DFT results

[r2SCAN+U] SnV5P6O24 (P1): density ρ = 3.56 g/cm^3